| Compound | Method | Remark | Reaction energy with each species adsorbed separately [eV] |
|---|---|---|---|
| reaction Ru(Cp)* + H* → Ru* + CpH* on Ru(0001) | optB88-vdW//rev-vdW-DF2 | this method puts whole depositions too far uphill | 0.69 |
| reaction Mo(Cp)* + O* → Mo* + cyclo[CH(O)CHCHCHCH]* on Mo(110) | RPBE//rev-vdW-DF2 | this method puts whole depositions too far uphill | 1.53 |